Calculated properties

Ca₂Rh₃Li intermetallic (R3̄m) was studied in DFT-HSE06, where its volume per atom equals 18 A^3/atom.
Within GFN1-xTB (tight binding), ordered PbS₀.₂₅Te₀.₇₅ (C2/m) (-0.75% uniaxial strain parallel to [010]) is found to have a volume per atom of 28 A^3/atom.